compound, system, method, remark, thermodynamic charge-state transition energy (+1/0) measured from the valence band top of amorphous In2O3 [eV]
substitutional Fe on an In site near the amorphous HfO2/amorphous In2O3 interface, "a-In2O3 side of interface 1, d = 3.0 Å", HISS, one site in one model; a metastable level in HSE06, 1.39